formula, symmetry, case, theory, net spin magnetisation per cell [μ_B], largest on-site spin moment [μ_B]
InGa₃N₄, "Pmm2, no. 25", "neutral Ga vacancy (V_Ga) (site 1 of 2), 32-atom cell", optB88-vdW, 2.999, 0.604